1. amorphous indium-zinc oxide (5:1 In:Zn), hydroxyl's O at interstitial H (charge +1): LAK ΔSCF on r2SCAN geometries (remark: a learned potential made the glass; without the cell's charged background, about 0.2 eV higher per unit of positive charge) O 1s ⟨ΔE_b⟩ over 8 sites (zero at the mean O binding energy of the film without defects) 1.82 eV, O 1s binding energy minus its mean over O atoms in the defect-free film, lowest of 8 sites 1.35 eV, maximum ΔE_B(O 1s) over 8 sites, referenced to the mean for O in the defect-free film 2.39 eV
2. gas-phase ion-pair formation e⁻ + TiCl(NMe2) → Ti(NMe2)⁺ + Cl⁻ + e⁻: r2SCAN-D4//ωB97X-D3(BJ) (remark: not checked against measurements) minimum energy thermochemically required for the reaction at 0 K 7.47 eV
3. OH on the γ-TiAl(110) surface terminated by Al: r2SCAN+rVV10//rev-vdW-DF2 (remark: the same calculation in rev-vdW-DF2 missed its lab check; the slab's lower magnetic state isn't used) formation energy relative to H2O(g) and H2(g) -1.33 eV
4. Si(111) with every top Si atom bearing a single F, etch step (*Si)2SiF2 → the surface without it + SiF2(g) (SiF2 leaving; once the site has reacted with 1 F2), 1.15 nm² cell: HSE06-D3(BJ)//r2SCAN+rVV10 (remark: r2SCAN+rVV10 missed its lab check on barriers; a lower path may exist; an adsorbed atom starts beneath the surface) activation energy 2.41 eV
5. reactant complex of the gas-phase oxidative addition Rh(acac) + HI → RhH(acac)I, triplet; acac: acetylacetonate: ωB97X-D3(BJ) total Hirshfeld charge of the reactant 1 fragment -0.16 e, N_α − N_β on the first reactant fragment 1.96
6. aluminium nitride [#186], wurtzite structure, in uniaxial strain normal to (0001), lateral lattice held: HSE06 on r2SCAN geometries (remark: not checked against measurements) σ_ideal (uniaxial strain, est. at r2SCAN ε_peak) 41.1 GPa
7. Hf in place of one Cu atom 1.2 Å below the Cu(110) surface: RPBE on rescaled rev-vdW-DF2 geometries (remark: the same calculation in rev-vdW-DF2 missed its lab check on pure metals) substitutional energy of Hf at the Cu site (μ_Hf and μ_Cu from the pure solids) 0.11 eV, E_seg (vs. equivalent site 3.7 Å deep, negative when this site is preferred) -0.21 eV
8. reaction H2* → 2 H* on Sc/Si-terminated ScSi(010) (axes c < a < b): r2SCAN+rVV10//rev-vdW-DF2 (remark: not checked against measurements) energy change of the surface reaction, each species adsorbed on its own -0.62 eV
9. a-Si3N4 surface bearing 4.3 NH2 groups and 4.3 NH groups per nm², reaction [C2H3O2]* + Hf(NO3)4 → NO3* + [C2H3O2]Hf(NO3)3 at a full inhibitor layer of acetic acid (bound by AcOH + NH2* → C2H3O2* + NH3; 4.3 per nm²), less one molecule per cell,, 1.16 nm² cell, gas at 10 Pa: transition-state theory on optB88-vdW//r2SCAN+rVV10 (remark: not checked against measurements; from a constrained structure, not a true saddle; its edge-sharing tetrahedra may be unusually reactive; one patch of a glass that a learned potential made; the slab has a lower form; with estimated vibrations) base-10 logarithm of the per-site net rate in s⁻¹ at 150 °C, assuming no competing reactions -12.5, base-10 logarithm of the per-site net rate in s⁻¹ at 250 °C, assuming no competing reactions -9.7, base-10 logarithm of the per-site net rate in s⁻¹ at 350 °C, assuming no competing reactions -8.7
10. amorphous indium-gallium oxide (2:1 In:Ga), Ga atom (bonded to 5 O; 3.31 Å from the defect) at an O vacancy (charge 0; the missing O was bonded to 3 In and 1 Ga; nearest metals In at 1.7 Å, In at 2.0 Å, Ga at 2.2 Å, In at 2.7 Å and Ga at 3.3 Å): r²SCAN (remark: not checked against measurements; a learned potential made the glass; includes a lasting rearrangement of the glass; with the core hole its sign may differ) Ga 1s BE shift (initial state only) vs. mean Ga BE of the defect-free film -0.09 eV, defect-induced initial-state shift in the Ga 1s binding energy of the same atom 0.12 eV
11. gas-phase reaction SnCl4(OMe2) → SnCl4 + Me2O: ωB97M-V//PBE0-D3(BJ) (remark: not checked against measurements) bond dissociation enthalpy at 298 K 37.8 kJ mol⁻¹, ΔG (298 K, 1 bar) -5 kJ mol⁻¹, ΔG (500 K, 1 bar) -36 kJ mol⁻¹, ΔG (700 K, 1 bar) -66 kJ mol⁻¹
12. the gas-phase protolysis MoOF4 + HCOOH → MoO(HCOO)F3 + HF: PW6B95-D3(BJ) on a saddle from the learned potential OrbMol-v2 (remark: not checked against measurements; DFT didn't confirm this saddle) relative electronic energy ΔE of the singlet TS (separated reactants as zero) -36.5 kJ mol⁻¹
13. rutile TiO2, (100) film strained 50% of the way to the lattice of MoO2, space group Pnnm, the ideal rutile cell's axes: r2SCAN+rVV10 (remark: not checked against measurements) unit-cell dimension a 4.562 Å, b 4.716 Å, c 2.866 Å, formula unit volume V_fu 30.82 Å³
14. CNH(ads) → NH(ads) + C(ads) on Al-terminated RuAl(100): rev-vdW-DF2 (remark: this method missed its lab check) activation barrier relative to the adsorbed reactant 1.20 eV
15. excess Zn atom in non-crystalline Al2O3, charge +2, mean over cells: r2SCAN+rVV10 on r2SCAN geometries (remark: not checked against measurements; a learned potential made the glass; a lower path may be missing) E_m (10 Å, from lowest-energy site) 2.66 eV
16. reaction Rh(Cp)* + O* → Rh* + cyclo[CH(O)CHCHCHCH]* on Rh(211): optB88-vdW//rev-vdW-DF2 (remark: the same calculation in rev-vdW-DF2 missed its lab check; the saddle is only one stage's, and another may be higher; a much lower path may exist; DFT didn't follow the whole path) barrier height from the separately adsorbed reactants 2.24 eV
17. amorphous SiO2 with 4.1 OH per nm², reaction O-H* + MoCl5 → O-MoCl4* + HCl at a full inhibitor layer of trimethoxy(propyl)silane (bound by Si(nPr)(OMe)3 + H* → SiC5H13O2* + CH4O; 2.8 per nm²), less one molecule per cell,, 1.45 nm² cell, gas at 10 Pa: transition-state theory on optB88-vdW//r2SCAN+rVV10 (remark: not checked against measurements; one patch of a glass that a learned potential made; the slab has a lower form; with estimated vibrations) Arrhenius activation energy for reaction from the adsorbed state (400 °C) 1.04 eV, base-10 logarithm of the unimolecular rate constant from the adsorbed state in s⁻¹ at 400 °C 5.4, log10(k_rev/s⁻¹) at 400 °C 9.3, activation energy from the local Arrhenius slope for gaseous product desorption at 400 °C 0.25 eV, base-10 logarithm of the product desorption rate constant in s⁻¹ at 400 °C 12.5, log10 of the reaction probability per surface collision at 400 °C -2.9
18. TiN(111) surface with a full O monolayer at bulk-continuation N sites, one in three O present as O-H, reaction Ru(tmm)(CO)3 → Ru(tmm)(CO)2* + CO (Ru(tmm)(CO)3 = tricarbonyl(trimethylenemethane)ruthenium) at a full inhibitor layer of trimethoxy(propyl)silane (bound by Si(nPr)(OMe)3 + H* → SiC5H13O2* + CH4O; 1.8 per nm²), less one molecule per cell,, 1.62 nm² cell: rev-vdW-DF2//r2SCAN+rVV10 (remark: not checked against measurements; a spectator ligand has slipped on or left its metal; from a constrained structure, not a true saddle; other bonds change too; the top may be a constrained point on the way into the layer) apparent barrier (transition state vs. separated reactants) 1.51 eV, barrier height measured from the adsorbed state 2.19 eV, shift of the transition-state energy by the inhibitor, inhibited less uninhibited surface, each at its best site 0.32 eV
19. the reaction SiHBr3* → SiBr3* + H* on Si-terminated NbSi2(10-12): RPBE//rev-vdW-DF2 (remark: no saddle was found on the path) maximum energy along the proposed reaction path, relative to the gas-phase reactant 0.35 eV
20. an extra F atom in amorphous TiN, in one cell, at the highest saddle of the easiest endless path, with nearby atoms Ti 1.94, Ti 2.05, N 2.16, Ti 2.25 Å away: r²SCAN (remark: a learned potential made the glass) Bader charge on F -0.80 e, rough estimate of the partial volume of fluorine 6.4 Å³, change in the cell's magnetic moment on adding F 1.06 μB, maximum host-atom displacement (N atom) 1.20 Å
21. aqueous oxidation of the Si-Si bond of SiH(SiH3)2-SiH3 (a cluster model of silicon) by peracetic acid with HF, 3 further explicit waters, etchant at 1 mol/L, its parts already together, one-step oxidation: LC-ωPBE-D3(BJ)/SMD//B3LYP-D4 (remark: this method missed its lab check) ΔG_RC relative to isolated reactants (T = 25 °C) 23.5 kJ mol⁻¹, Gibbs energy of the transition state relative to the separated reactants (2 Si-O bonds form, Si-Si breaks, O-O breaks and 2 H transfers, 25 °C) 137.1 kJ/mol, relative free energy of the product complex (PC) at 25 °C, with the sum of the isolated reactants set to zero -452.4 kJ mol⁻¹
22. Co (0001), bare, full inhibitor layer of butanal (bound by butanal → C4H7O* + ½ H2), 1.47 nm² cell, 6.1 molecules per nm²: r2SCAN+rVV10 diameter of the largest gap after removing the most weakly bound molecule 2.5 Å, van der Waals surface coverage 1, diameter of the largest pinhole in the layer 0.0 Å, mean vertical distance from the surface to the molecules' topmost atoms 6.1 Å
23. initially bare a-InGaZnO4 after replacement of 0.9 O/nm² with Cl (2 Cl per O replaced), 1.16 nm² cell: r2SCAN+rVV10 (remark: one patch of a glass that a learned potential made) HOMO level of the slab's upper half relative to vacuum -7.31 eV, E_CBM − E_vac for the slab's top half -5.47 eV
24. free-standing (110) slab of tetragonal (P42/nmc) ZrO2 with 6 cation layers, indexed on a 3.6 × 3.6 × 5.2 Å cell, with 4 H2O taken up on each face per 26 Å² cell: LDA on r2SCAN+rVV10 geometries (remark: not checked against measurements; some molecules are loosely bound and turn easily; sensitive to the arrangement of H) abs(E_vac(top face) − E_vac(bottom face)) 0.00 eV